DFT results

tetragonal Cd4AsSe2I (I-42m, no. 121), neutral I vacancy, 32 atoms per supercell by MS0 (remark: doubtful) → total magnetic moment per cell 0.112 Bohr magnetons, largest local spin magnetic moment μ_spin 0.005 Bohr magnetons